DFT results

excess Ni atom in non-crystalline GeSe, charge q = 0, average of all cells
functional: DFT-r2SCAN
remark: a learned potential made the glass
Q_Bader(Ni) at the initial minimum of the migration path: -0.01 e
total magnetisation at the starting point of the migration path: 0.0 Bohr magnetons
distance from Ni to its nearest atom at the start of migration: 2.29 Å
strain energy of the glass in the initial state of migration: 1.12 eV